Calculated properties

sphalerite (zinc monosulfide), substitutional Ni on the Zn site (NiZn), with the pure elements as reservoirs by HSE06 hybrid DFT (remark: a hybrid suits this metal reservoir poorly; not checked against measurements) => formation energy for EF in the middle of the band gap 0.77 eV, favoured charge state with the Fermi energy at the middle of the band gap 0.00 e, charge-state 0 formation energy (EF at the VB maximum) 0.77 eV, charge-state -1 formation energy (EF at the VB maximum) 3.06 eV
amorphous InGaZnO_x (In/Ga/Zn molar ratio 1/2/1), O atom (bonded to 1 In, 1 Ga and 1 Zn; 2.73 Å from the defect) at an O vacancy holding one H (charge -1; as H on metal; the missing O was bonded to 1 In, 1 Ga and 1 Zn; nearest metals Ga at 1.8 Å, Zn at 2.1 Å, In at 2.6 Å, Zn at 3.0 Å and Ga at 3.2 Å) by HSE06 on r2SCAN geometries (remark: such values missed their lab check; a learned potential made the glass; it may ionize in a larger cell; metals trap two of the electrons, and in HSE06 such forms are almost never as stable as charge +1) => ¹⁷O quadrupole coupling C_Q (eQV_zz/h) 5.07 MHz
reaction Ni(dmap)2* → Ni(CH3N(CH3)CHCH(CH3)O)(dmap)* + H* on Ni/Si-terminated NiSi(111) precovered with 7.8 Ni per nm², 1.54 nm² cell, dmap: 1-dimethylamino-2-propoxide by r2SCAN+rVV10//rev-vdW-DF2 (remark: the same calculation in rev-vdW-DF2 missed its lab check on clean surfaces' barriers; the clean surface was searched harder than the layer; it binds differently on the clean surface) => transition-state destabilisation relative to the clean surface, both energies referenced to the gas (positive = less stable) 0.65 eV
amorphous InGaZnO_x (In/Ga/Zn molar ratio 2/1/3), Ga atom (bonded to 5 O at 1.83 to 2.13 Å), defect-free, quenched sample 6 by r2SCAN meta-GGA (remark: such values missed their lab check; a learned potential made the glass) => nuclear quadrupole coupling constant C_Q of ⁷¹Ga -22.5 MHz, electric field gradient asymmetry parameter 0.30